## Al₃MgSr₂ (No. 8)
MACE-MPA-0 (machine-learned potential) results
shear modulus (VRH average): 22.19 GPa
VRH-averaged elastic modulus E: 55.73 GPa
highest Γ-point phonon frequency of the simulation cell: 251.4 cm^-1
polycrystalline Poisson's ratio ν (Hill average): 0.256
v_L (polycrystal): 4.816 km s⁻¹
speed of sound (shear waves, polycrystal): 2.759 km s⁻¹

## TiW₄Ta₂ (No. 166)
EAM (force field) results
shear modulus (VRH average): 102.7 GPa
VRH-averaged elastic modulus E: 267.2 GPa
elastic modulus C11: 380.1 GPa
elastic modulus C12: 160.6 GPa
elastic modulus C13: 140.0 GPa
elastic modulus C33: 370.5 GPa

## As₂S₂Se (No. 58)
PBEsol results
shear modulus (VRH average): 31.60 GPa
VRH-averaged elastic modulus E: 69.70 GPa
highest Γ-point phonon frequency of the simulation cell: 269.7 cm^-1
polycrystalline Poisson's ratio ν (Hill average): 0.103
v_L (polycrystal): 4.008 km s⁻¹
speed of sound (shear waves, polycrystal): 2.666 km s⁻¹

## GaPd₂Sc₃ (No. 123)
PET-OMat-S (machine-learned potential) results
shear modulus (VRH average): 37.00 GPa
VRH-averaged elastic modulus E: 98.61 GPa
elastic modulus C11: 140.3 GPa
elastic modulus C12: 80.66 GPa
elastic modulus C13: 83.65 GPa
elastic modulus C33: 112.7 GPa

## GaInPAs (No. 156)
PET-OMAD-S (machine-learned potential) results
shear modulus (VRH average): 32.01 GPa
VRH-averaged elastic modulus E: 82.01 GPa
elastic modulus C11: 107.3 GPa
elastic modulus C12: 46.44 GPa
elastic modulus C13: 30.56 GPa
elastic modulus C33: 132.5 GPa

## In₄Se₅S (No. 6)
PBEsol results
shear modulus (VRH average): 12.40 GPa
VRH-averaged elastic modulus E: 32.41 GPa
polycrystalline Poisson's ratio ν (Hill average): 0.306
v_L (polycrystal): 2.814 km s⁻¹
speed of sound (shear waves, polycrystal): 1.487 km s⁻¹

## PbIn₂CdCl₆ (No. 146)
PET-MAD-S 1.6 (machine-learned potential) results
shear modulus (VRH average): 4.31 GPa
VRH-averaged elastic modulus E: 12.13 GPa
elastic modulus C11: 32.88 GPa
elastic modulus C12: 26.90 GPa
elastic modulus C13: 16.23 GPa
elastic modulus C33: 21.56 GPa

## NbTa₂N₃ (No. 46)
PET-OMat-S (machine-learned potential) results
shear modulus (VRH average): 175.9 GPa
VRH-averaged elastic modulus E: 441.7 GPa
polycrystalline Poisson's ratio ν (Hill average): 0.255
v_L (polycrystal): 6.732 km s⁻¹
speed of sound (shear waves, polycrystal): 3.859 km s⁻¹
Θ_D (elastic): 563.2 K

## WTi₃N₂ (No. 44)
PBEsol results
shear modulus (VRH average): 85.50 GPa
VRH-averaged elastic modulus E: 226.0 GPa
free-carrier plasma energy averaged over all directions: 3.113 eV
directionally averaged resistivity–mean free path product: 14.62 10⁻¹⁶ Ω m²
polycrystalline Poisson's ratio ν (Hill average): 0.322
v_L (polycrystal): 6.338 km s⁻¹

## Al₂NP (No. 156)
MACE-MPA-0 (machine-learned potential) results
shear modulus (VRH average): 47.85 GPa
VRH-averaged elastic modulus E: 126.2 GPa
elastic modulus C11: 165.7 GPa
elastic modulus C12: 79.80 GPa
elastic modulus C13: 84.83 GPa
elastic modulus C33: 228.1 GPa

## Mg₃GeS₄ (No. 121)
SevenNet-0 (machine-learned potential) results
remark: doubtful: the cell is unstable against strain in DFT
shear modulus (VRH average): 4.63 GPa
VRH-averaged elastic modulus E: 13.41 GPa
elastic modulus C11: 54.49 GPa
elastic modulus C12: 39.50 GPa
elastic modulus C13: 38.26 GPa
elastic modulus C33: 51.54 GPa

## GaKH (No. 166)
MACE-MPA-0 (machine-learned potential) results
shear modulus (VRH average): 12.31 GPa
VRH-averaged elastic modulus E: 30.69 GPa
elastic modulus C11: 42.57 GPa
elastic modulus C12: 12.73 GPa
elastic modulus C13: 13.00 GPa
elastic modulus C33: 24.92 GPa